At the PBE level, NaMgBi (P4/nmm) shows a net magnetic moment μ of 0.00 μB per atom.